At the PW91 level, Sn substituting for Ga in GaAl3O6 (R3) (1 in 4) shows a total magnetic moment per cell of 0.926 Bohr magnetons and a largest single-site spin moment (m_max) of 0.256 Bohr magnetons. According to DFT (PBEsol), Mn substituting for Zn in CdZnSSe (Pmm2) (under +0.75% of biaxial strain in the (100) plane ({100} on the underlying tetragonal axes), 1 in 8) has a total magnetic moment per cell of 5 Bohr magnetons and a largest single-site spin moment (m_max) of 3.989 Bohr magnetons. According to DFT-LDA, a neutral vacant W site in MoS₄W (R3m) (supercell of 24 atoms) has a total magnetic moment per cell of 0.000 Bohr magnetons and a largest single-site spin moment (m_max) of 0.000 Bohr magnetons. According to rSCAN, Br incorporated on the S sublattice in CrCs₂S₂ (Ibam) (with 25% bromine) has a total magnetic moment per cell of 9 Bohr magnetons and a largest single-site spin moment (m_max) of 3.971 Bohr magnetons. At the r2SCAN meta-GGA level, a neutral vacant Se site in SeSn₂Te (R-3m) (supercell of 28 atoms) (remark: doubtful) shows a total magnetic moment per cell of 0.221 Bohr magnetons and a largest single-site spin moment (m_max) of 0.016 Bohr magnetons. According to DFT (PBE), Cl₂O₁₆Pb₆Ti₃Zr₃ (Cm) (pair arrangement: intermediate) has a total magnetic moment per cell of 1.997 Bohr magnetons and a largest single-site spin moment (m_max) of 0.720 Bohr magnetons. According to RPBE+D3, a neutral vacant Cd site in CdGeLi₂O₄ (C222₁) (supercell of 32 atoms) has a total magnetic moment per cell of 2 Bohr magnetons and a largest single-site spin moment (m_max) of 0.275 Bohr magnetons. At the WC level, a neutral Ag-on-S antisite in Ag2GaAlS4 (I-4) (32-atom cell) shows a total magnetic moment per cell of 0.999 Bohr magnetons and a largest single-site spin moment (m_max) of 0.195 Bohr magnetons. According to DFT (PBEsol), Ge incorporated on the Al sublattice (site 1 of 2) in zinc thioaluminate (I-4) (with 10% germanium) has a total magnetic moment per cell of 0.999 Bohr magnetons and a largest single-site spin moment (m_max) of 0.186 Bohr magnetons. At the r2SCAN meta-GGA level, a neutral vacant As site (site 2 of 5) in As₅Ga₆P (P3m1) (supercell of 36 atoms) (remark: doubtful: the moment doesn't fit the electron count, so bands are partly filled on this k-mesh) shows a total magnetic moment per cell of 0.870 Bohr magnetons and a largest single-site spin moment (m_max) of 0.091 Bohr magnetons. At the r2SCAN meta-GGA level, a neutral Cu interstitial in sinoite (disilicon dinitride oxide) (supercell of 30 atoms) shows a total magnetic moment per cell of 1 Bohr magnetons and a largest single-site spin moment (m_max) of 0.229 Bohr magnetons. At the DFT (PBEsol) level, Se incorporated on the Cl sublattice in ClCs₂PRb₂ (R-3m) (1 out of 4) (remark: doubtful) shows a total magnetic moment per cell of 0.001 Bohr magnetons and a largest single-site spin moment (m_max) of 0.000 Bohr magnetons. According to DFT (PBEsol), Ti substituting for In in CuPt-ordered InGaP2 (R3m) (1 in 7) has a total magnetic moment per cell of 0.926 Bohr magnetons and a largest single-site spin moment (m_max) of 0.627 Bohr magnetons. At the r2SCAN meta-GGA level, Sb incorporated on the Se sublattice (site 2 of 4) in Cd₃Hg₃S₂Se₄ (P3m1) (with 25% antimony) (remark: doubtful) shows a total magnetic moment per cell of 0.251 Bohr magnetons and a largest single-site spin moment (m_max) of 0.093 Bohr magnetons. At the r2SCAN meta-GGA level, Ge incorporated on the Bi sublattice in cubic sodium bismuthide (1 out of 8) shows a total magnetic moment per cell of 1 Bohr magnetons and a largest single-site spin moment (m_max) of 0.238 Bohr magnetons. At the SCAN level, a neutral vacant N site (site 1 of 8) in Ge₂N₈Si₃Sn (Pm) (supercell of 28 atoms) shows a total magnetic moment per cell of 1 Bohr magnetons and a largest single-site spin moment (m_max) of 0.232 Bohr magnetons. According to r2SCAN+D3(BJ), a neutral vacant Sc site (5-fold site) in O₉Sc₄Y₂ (R3) (supercell of 60 atoms) has a total magnetic moment per cell of 1 Bohr magnetons and a largest single-site spin moment (m_max) of 0.491 Bohr magnetons. According to PW91, Si incorporated on the P sublattice (site 2 of 4) in AsGa₂In₃P₄ (Cm) (1 out of 12) (remark: doubtful) has a total magnetic moment per cell of 0.031 Bohr magnetons and a largest single-site spin moment (m_max) of 0.004 Bohr magnetons. At the DFT (PBEsol) level, Ni incorporated on the Co sublattice in Al₂Co₃Ir₃ (P-6m2) (with 11.1% nickel) (remark: doubtful) shows a total magnetic moment per cell of 11.82 Bohr magnetons. According to DFT-LDA, C incorporated on the N sublattice in InN₂Sc (R-3m) (1 out of 14) (remark: doubtful: the moment doesn't fit the electron count, so bands are partly filled on this k-mesh) has a total magnetic moment per cell of 0.704 Bohr magnetons and a largest single-site spin moment (m_max) of 0.161 Bohr magnetons. According to DFT (PBE), a neutral vacant Ga site (site 1 of 2) in AlGaN₂ (P3m1) (supercell of 32 atoms) (remark: doubtful: the moment doesn't fit the electron count, so bands are partly filled on this k-mesh) has a total magnetic moment per cell of 1.906 Bohr magnetons and a largest single-site spin moment (m_max) of 0.422 Bohr magnetons. According to DFT (PBE), Nb incorporated on the Mo sublattice in wulfenite (lead molybdate) (I4₁/a) (1 out of 4) (remark: doubtful) has a total magnetic moment per cell of 0.481 Bohr magnetons and a largest single-site spin moment (m_max) of 0.048 Bohr magnetons. At the PBEsol+U level, a neutral vacant Cs site in C₆CdCs₂FeN₆ (Fm-3m) (supercell of 32 atoms) shows a total magnetic moment per cell of 1 Bohr magnetons and a largest single-site spin moment (m_max) of 0.498 Bohr magnetons. According to DFT (PBEsol), Ta incorporated on the Zr sublattice (4-fold site) in GeO₈Zr₃ (I-42m) (1 out of 6) has a total magnetic moment per cell of 0.969 Bohr magnetons and a largest single-site spin moment (m_max) of 0.505 Bohr magnetons.